DFT results

According to DD-PBE0 on HSE06 geometries, a pair made of Al at the Hf position and Al at the Hf position (AlHf–AlHf) in monoclinic HfO2 [P21/c, no. 14] (charge -1, spin 1/2, about C1 symmetry, nucleus: Hf with 7 O at 2.09 to 2.24 Å, 3.38 Å from the atom with the most spin) (remark: this charge is never the stable one; the isotropic part lacks core polarization) has a Hf-177 isotropic HFCC of -4.48 MHz and a ¹⁷⁷Hf anisotropic hyperfine parameter b (A∥ = a + 2b) of -0.18 MHz.